Calculated properties

Compound, Symmetry, Case, Theory, Remark, "Minimum eigenvalue of ΔPij = Pij(saddle) − ⟨Pij(ground state)⟩, averaged over orientations, P being the elastic dipole tensor (positive for expansion) [eV]", Intermediate principal value of the saddle-point elastic dipole tensor relative to the orientation-averaged ground state (positive = expansive) [eV], "ΔP_max, largest principal elastic dipole of the transition state after subtracting the orientation-averaged ground-state dipole (positive for dilatation of the crystal) [eV]"
rutile GeO2, -, "He diffusing interstitially, path: the lowest for long-range travel along one line, charge 0", GGA-PBEsol, not checked against measurements, -0.1, 0.9, 0.9
cubic Y2O3, "Ia-3, #206", "Au diffusing interstitially, path: the lowest for long-range travel, charge -1", r²SCAN, a rival form or path lies close; not checked against measurements, -9.1, -3.7, 5.0
fluorite CaF2, -, "Al diffusing interstitially, path: the lowest for long-range travel, charge +1", HSE, a rival form or path lies close; not checked against measurements, -3.2, -2.9, 11.1
c-BN, -, "Cr diffusing interstitially, path: the lowest for long-range travel, charge 0", r²SCAN, not checked against measurements, -29.1, 3.8, 44.6
hafnon (HfSiO4), -, "vacancy-assisted diffusion of substitutional C on O sites, path: the lowest for long-range travel along one line, charge -2", r²SCAN, a rival form or path lies close; not checked against measurements, 5.5, 9.5, 19.8
zinc-blende ZnS, "F-43m, #216", "Cr diffusing interstitially, path: the lowest for long-range travel, charge +1", r²SCAN, not checked against measurements, -0.5, 3.4, 3.4
cubic Sc2O3, "Ia-3, #206", "Cu diffusing interstitially, path: the lowest for long-range travel, charge +2", HSE, a rival form or path lies close; the supercell may bias an open shell's anisotropy; not checked against measurements, -5.5, 4.3, 8.4
WC-type TaN, -, "vacancy-assisted diffusion of substitutional Ag on Ta sites, path: the lowest for long-range travel within one plane", RPBE, not checked against measurements, -4.8, -2.8, 9.8
cubic BAs, F-43m, "Be migration by the interstitial mechanism, path: the lowest for long-range travel, charge +2", r²SCAN, not checked against measurements, 0.6, 3.3, 3.3
theta-Al2O3, -, "Cr diffusing interstitially, path: the lowest for long-range travel along one line, charge 0", HSE, a rival form or path lies close; the supercell may bias an open shell's anisotropy; not checked against measurements, -1.9, -0.5, 1.1
indium phosphide InP, -, "Al diffusing interstitially, path: the lowest for long-range travel, charge +1", HSE, a rival form or path lies close; the same calculation in r2SCAN missed its lab check, -5.4, -5.4, 4.5
B1 ZrN, -, "vacancy-assisted diffusion of substitutional Ag on Zr sites, path: the lowest for long-range travel", r²SCAN, a rival form or path lies close; not checked against measurements, 1.1, 10.4, 21.9
Nb, Im-3m, "Mg migration by the vacancy mechanism, path: the lowest for long-range travel, on Nb's site, paired with a vacancy of Nb", r²SCAN, a rival form or path lies close; the same calculation in PBEsol missed its lab check, -5.2, 1.1, 2.4
zircon (ZrSiO4), -, "Mn diffusing interstitially, path: the lowest for long-range travel along one line, charge 0", HSE, the supercell may bias an open shell's anisotropy; an unconfirmed saddle; not checked against measurements, -5.8, -0.9, 0.9
aluminum arsenide AlAs, -, "Ca diffusing interstitially, path: the lowest for long-range travel, charge +2", GGA-PBEsol, not checked against measurements, -5.4, 7.2, 7.2
zinc-blende GaP, F-43m, "Ti migration by the interstitial mechanism, path: the lowest for long-range travel, charge +1", r²SCAN, not checked against measurements, 1.9, 6.1, 8.8
Si2N2O, Cmc21, "Au migration by the interstitial mechanism, path: the lowest for long-range travel along one line, charge +1", HSE, not checked against measurements, 0.8, 3.3, 8.8
rhombohedral LaAlO3, R-3c, "F migration by the vacancy mechanism, path: the lowest for long-range travel, on O's site, paired with a vacancy of O, charge +3", GGA-PBEsol, "rough, as the host's stress is far from linear; the pair may not be bound; a rival form or path lies close; an unconfirmed saddle; not checked against measurements", 3.1, 6.2, 7.5
hexagonal close-packed Ti, -, "vacancy-assisted diffusion of substitutional Pt on Ti sites, path: the lowest for long-range travel within one plane", RPBE, a rival form or path lies close; the same calculation in PBEsol missed its lab check, -2.0, 0.6, 5.3
zinc oxide ZnO, -, "S diffusing interstitially, path: the lowest for long-range travel within one plane, charge +2", r²SCAN, a rival form or path lies close; not checked against measurements, -8.1, -5.2, -2.2